Computed values

According to revPBE, O3-CoNaO₂ (remark: doubtful: it includes the strain energy of another functional's geometry) has a ΔH_f of -1.2 eV per atom.

At the GGA-PBEsol level, the Ag (111) surface (4.8 Å slab) (remark: doubtful: it includes the strain energy of another functional's geometry) shows a surface energy γ of 1.0 J/m^2. In experiments on Ag (Fm-3m), the mean surface energy is 1.1 J/m².